CH3Cl3Sn (Pnma), +3.6% shear strain between [001] and [010]
functional: rVV10
mean electron effective mass: 0.67 m_e

LiFeC$_{2}$O$_{6}$ (R$\bar{3}$, rhombohedral)
functional: GGA-PBEsol
remark: not the ground state
formation energy: -1.53 eV/atom